Task: estimate the r2SCAN ΔSCF result for an O atom (neighbours Ga at 1.82 Å (which has 3 O), Zn at 1.95 Å (4 O), In at 2.18 Å (6 O); 2.9 Å from the defect) at interstitial H (charge -1; as H on metal; nearest metals Ga at 1.6 Å, Ga at 2.3 Å, In at 2.5 Å, Ga at 3.0 Å and Ga at 3.2 Å) in a-InGaZnO4 cooled at a rate of 270 × 10¹² K/s (remark: not checked against measurements; a learned potential made the glass; usually not the lowest form at this charge; without the cell's charged background, about 0.2 eV higher per unit of positive charge).
Answer: oxygen 1s core-level binding energy minus its mean value in the film without defects -0.21 eV

Task: estimate the transition-state theory on r2SCAN+rVV10 result for one N2 molecule in SiO2 (amorphous, ordinary density, from bond switching) (diffusion bottleneck of a single cell, in an Si7O7 ring, centered 2.32 Å from the closest atom of the guest-free glass, closest contact d(N–O) = 2.53 Å) (remark: this method missed its lab check on average over such films; the glass is a bond-switching model; uncertain by an order of magnitude or more; this model of silica is too open, and so too permeable).
Answer: log10 P at 25 °C for that cell (dilute-gas permeability P in mol/(m·s·Pa)) -33.0, log10 P at 200 °C for that cell (dilute-gas permeability P in mol/(m·s·Pa)) -26.4, log10 P at 400 °C for that cell (dilute-gas permeability P in mol/(m·s·Pa)) -23.0 and log10 P at 900 °C for that cell (dilute-gas permeability P in mol/(m·s·Pa)) -19.5